- interstitial C near the interface of SiO2 on the polar faces of 4H-SiC (model 3), 3.6 Å into the 4H-SiC from interface 2, the C face, (000-1), of 4H-SiC against SiO2, bonded to 1 C + 3 Si at charge +2, bonded to 1 C + 3 Si at charge -2: DFT-HSE06 (remark: one site in one model) total spin magnetisation in charge state +2 0.00 Bohr magnetons, shortest interatomic distance from the C atom to a bonded neighbor, C, charge state +2 1.245 Å, IAO charge of the C atom, charge state +2 -0.55 e
- an O vacancy with 2 N in place of 2 O beside it near the interface of orthorhombic HfO2(100) on amorphous SiO2, 0.3 Å into the orthorhombic HfO2 from interface 1: DFT-HSE06 (remark: one site in one model) total spin magnetisation in charge state +2 0.00 Bohr magnetons